Calculated properties

amorphous In-Ga-Zn oxide (In:Ga:Zn = 5:1:6), O atom (bonded to 1 In, 2 Ga and 1 Zn; to 2 Ga and 1 Zn without the defect; 3.98 Å from the defect) at an O vacancy holding two H (charge +2; as one H on metal and a hydroxyl; the missing O was bonded to 3 In; nearest metals In at 2.0 Å, In at 2.3 Å, In at 2.6 Å, In at 2.9 Å and In at 3.3 Å) | r2SCAN (remark: not checked against measurements; a learned potential made the glass; without the cell's charged background, about 0.2 eV higher per unit of positive charge; with the core hole its sign may differ) | initial-state O 1s binding-energy shift (relative to its element's mean in the defect-free film) 0.69 eV | initial-state O 1s binding-energy shift (relative to the same atom without the defect) 0.61 eV